Within r2SCAN + SOC, orthorhombic Zr₂Fe₅B₄ (space group Fmmm, no. 69) is found to have a magnetic anisotropy energy density of 0.79 MJ/m³, a magnetocrystalline energy of 0.12 meV per magnetic atom, an anisotropy field of 4.9 T, a magnetic hardness parameter κ of 2.46 and an upper bound on (BH)_max of 33 kJ/m³.
tetragonal Ti₅Co₄Ag (space group P4/mmm, no. 123) was studied in r2SCAN + SOC, where its magnetic anisotropy energy density equals 0.0086 MJ/m³ and its magnetocrystalline energy equals 0.0019 meV per magnetic atom.
tetragonal Sc₂CoPdC (space group P4/mmm, no. 123) was studied in r2SCAN + SOC, where its magnetic anisotropy energy density equals 0.12 MJ/m³ and its magnetocrystalline energy equals 0.055 meV per magnetic atom.
Within r2SCAN + SOC, V5S4 (space group I4/m) is found to have a magnetic anisotropy energy density of -0.093 MJ/m³ and a magnetocrystalline energy of -0.015 meV per magnetic atom.
orthorhombic Mn₃Fe₅ (space group Pmm2, no. 25) was studied in r2SCAN + SOC, where its magnetic anisotropy energy density equals 0.13 MJ/m³ and its magnetocrystalline energy equals 0.0097 meV per magnetic atom.
tetragonal Co₂AlB₂ (space group P4/mbm, no. 127) was studied in r2SCAN + SOC, where its magnetic anisotropy energy density equals 0.047 MJ/m³ and its magnetocrystalline energy equals 0.0063 meV per magnetic atom.
orthorhombic Sr₃Y₂BiCu₃FeO₁₂ (space group Amm2, no. 38) was studied in r2SCAN + SOC, where its magnetic anisotropy energy density equals 0.0057 MJ/m³ and its magnetocrystalline energy equals 0.0026 meV per magnetic atom.
Within r2SCAN + SOC, Y2Co3Al (space group R-3m) is found to have a magnetic anisotropy energy density of -0.45 MJ/m³ and a magnetocrystalline energy of -0.094 meV per magnetic atom.
Within r2SCAN + SOC, trigonal SrPtIrO₆ (space group P312, no. 149) (remark: may be wrong, to judge by measurements) is found to have a magnetic anisotropy energy density of 35.1 MJ/m³ and a magnetocrystalline energy of 28 meV per magnetic atom.
Within r2SCAN + SOC, orthorhombic YFeSn₃ (space group Amm2, no. 38) is found to have a magnetic anisotropy energy density of 0.13 MJ/m³ and a magnetocrystalline energy of 0.096 meV per magnetic atom.
monoclinic Mg₃CrI₈ (space group C2/m, no. 12) was studied in r2SCAN + SOC, where its magnetic anisotropy energy density equals 0.051 MJ/m³ and its magnetocrystalline energy equals 0.13 meV per magnetic atom.
Within r2SCAN + SOC, tetragonal VNiPd₆ (space group P4/mmm, no. 123) is found to have a magnetic anisotropy energy density of 0.33 MJ/m³ and a magnetocrystalline energy of 0.12 meV per magnetic atom.
tetragonal ScFeGa₅ (space group P4/mmm, no. 123) was studied in r2SCAN + SOC, where its magnetic anisotropy energy density equals -0.25 MJ/m³ and its magnetocrystalline energy equals -0.18 meV per magnetic atom.
Y2CoCu (space group P21/m) was studied in r2SCAN + SOC, where its magnetic anisotropy energy density equals 0.013 MJ/m³ and its magnetocrystalline energy equals 0.0071 meV per magnetic atom.
tetragonal V₄WMn₅ (space group P4/mmm, no. 123) was studied in r2SCAN + SOC, where its magnetic anisotropy energy density equals -0.88 MJ/m³ and its magnetocrystalline energy equals -0.081 meV per magnetic atom.
Within r2SCAN + SOC, Sc2Hf3Fe2 (space group C2/m) is found to have a magnetic anisotropy energy density of 0.76 MJ/m³ and a magnetocrystalline energy of 0.32 meV per magnetic atom.